Calculated properties

We ran ωB97M-V/SMD//B3LYP-D4 on aqueous Zn(OH)(H2O)2-SH (before any attack on the bond shown by the dash) and found that its bond order (Wiberg) of the Zn–S linkage to the departing fragment is 0.38, its IAO atomic charge at the Zn centre is 1.46 e, its IAO charge q(S) of the leaving atom is -0.83 e, its orbital energy of the HOMO is -8.790 eV and its lowest virtual orbital energy εL (possibly a diffuse state) is 0.650 eV.